Calculated properties

Q: What does HSE06 ΔSCF on r2SCAN+rVV10 geometries give for a surface Si atom (bonded to 3 N, and to C of the adsorbate; 0.3 Å below the adsorbate-free surface's top heavy atom) beside intact adsorbed hexafluoroacetylacetone (enol) on β-Si₃N₄ (0001) surface without adsorbates (adsorbate coverage of 0.67 per nm²) (remark: its lab check passed, but had no case like this; the surface is metastable, as it has a lower form; at best metastable, as a reacted form is lower)?
A: The Si 2p3/2 core ionization energy (relative to the vacuum level of the surface with no adsorbate, calibrated using one experimental peak) is 107.49 eV and the XPS chemical shift of Si 2p3/2 from the substrate component is 0.67 eV.

Q: What does LAK on r2SCAN geometries give for an O atom (bonded to 2 In and 1 Ga; 2.99 Å from the defect) at an O vacancy with one H 4.3 Å away (charge +1; as H on metal; the missing O was bonded to 1 In and 2 Ga; the metals nearest to the vacant site are Ga at 1.9 Å, In at 2.0 Å, Ga at 2.3 Å, In at 2.9 Å and Ga at 3.5 Å) in amorphous indium-gallium oxide (1:2 In:Ga) (remark: such values missed their lab check; a learned potential made the glass)?
A: The ¹⁷O quadrupole coupling C_Q (eQV_zz/h) is 4.85 MHz.

Q: What does ωB97X-D3(BJ) give for the post-reaction complex of the ligand exchange InCl₃ + In(CH₃)₃ → In(CH₃)Cl₂ + In(CH₃)₂Cl in the gas phase (total electron spin 0)?
A: The interatomic distance R(In-Cl) for the bond cleaved during the reaction is 2.48 Å, the indium-chlorine bond order from Mayer analysis for the bond that the reaction breaks is 0.54, the interatomic distance R(In-C) for the bond cleaved during the reaction is 5.29 Å, the indium-carbon bond order from Mayer analysis for the bond that the reaction breaks is 0.00, the r_In–C (bond formed during the reaction) is 2.12 Å and the Mayer bond order (MBO) of the In–C bond created during the reaction is 1.09.

Q: What does HSE06 ΔSCF on r2SCAN+rVV10 geometries give for a C atom (in C6H16N2Ti; bonded to 3 H and N; 2.3 Å above the adsorbate-free surface's top heavy atom) of the adsorbed product of the step O-H* + O-Ti(NEtMe)3* → (O)2Ti(NEtMe)2* + HNEtMe (earlier: Ti(NEtMe)4 binds at O-H and loses NEtMe as HNEtMe) on hydroxyl-covered anatase TiO₂(001) with a terminal OH density of 4.7 × 10¹⁴ cm⁻² (adsorbate coverage of 0.78 per nm²) (remark: not checked against measurements; the real surface's full reconstruction is left out; the product may have lower forms)?
A: The core-level C 1s binding-energy shift (relative to C bonded to 3 H and N in gaseous Ti(NEtMe)4, a mean over 4 such atoms) is 0.33 eV.

Q: What does HSE06 give for Ge on Al's site next to Hf on Al's site in α-Al2O3 (space group R-3c) (in its lowest form at each charge) (remark: not checked against measurements)?
A: The lowest principal value of the force dipole tensor at defect charge q = 0 (positive when it dilates the crystal) is 27.5 eV, the median of the three elastic dipole tensor eigenvalues for the defect with charge 0 (positive when the crystal tends to expand) is 34.2 eV and the highest principal component of the elastic dipole tensor, P_max (charge state 0, positive for expansion of the host) is 34.2 eV.

Task: estimate the HSE06 on r2SCAN geometries result for an O atom (bonded to 1 In, 1 Ga and 1 Zn; 3.46 Å from the defect) at interstitial H (charge -1; as a hydroxyl; nearest metals Zn at 2.3 Å, Zn at 2.3 Å, Zn at 2.6 Å, Zn at 2.7 Å and In at 2.8 Å) in amorphous In-Ga-Zn oxide (In:Ga:Zn = 1:3:6) (remark: such values missed their lab check; a learned potential made the glass; metals trap two of the electrons, and in HSE06 such forms are almost never as stable as charge +1).
Answer: ¹⁷O quadrupole coupling C_Q (eQV_zz/h) 4.88 MHz

Task: estimate the r2SCAN result for a Ga atom (bonded to 5 O; 3.82 Å from the defect) at interstitial H (charge -1; as a hydroxyl; nearest metals Ga at 2.4 Å, Ga at 2.4 Å, Ga at 2.5 Å, Ga at 3.0 Å and Ga at 3.2 Å) in amorphous Ga₂O₃ (remark: not checked against measurements; a learned potential made the glass; metals trap two of the electrons; without the cell's charged background, about 0.2 eV higher per unit of positive charge; with the core hole its sign may differ).
Answer: initial-state Ga 1s core-level shift (CLS) from the mean Ga binding energy in the defect-free film 0.10 eV and Ga 1s binding energy shift in the initial-state approximation, relative to the same atom without the defect 0.12 eV

Task: estimate the HSE06 result for a C dopant on an O site next to a Si dopant on a Zr site in monoclinic ZrO₂ (space group No. 14) (charge -1, spin 1/2, on the O site with 4 Zr at a mean 2.21 Å, about C1 symmetry, nucleus: Zr with 6 O at 2.04 to 2.30 Å and 1 C at 2.38 Å, 2.38 Å from the atom with the most spin) (remark: this charge is never the stable one).
Answer: quadrupolar coupling constant of ⁹¹Zr -30.0 MHz, quadrupole asymmetry parameter 0.89, net unpaired spin inside the atomic Voronoi polyhedron 0.061 electrons, s-projected spin magnetization within the atom's PAW sphere 0.011 electrons, atomic p spin population ρ_p (PAW sphere) 0.006 electrons and d-orbital spin population in the atom's PAW sphere 0.032 electrons